Calculated properties

BaSrAgSb (No. 216) by hybrid DFT (HSE06) → calculated largest Eg near the Fermi energy 0.511 eV, calculated energy gap between occupied and unoccupied states 0.511 eV
MgZn₅S₃Te₃ (No. 156) by M06-HF → calculated largest Eg near the Fermi energy 6.310 eV, calculated energy gap between occupied and unoccupied states 6.310 eV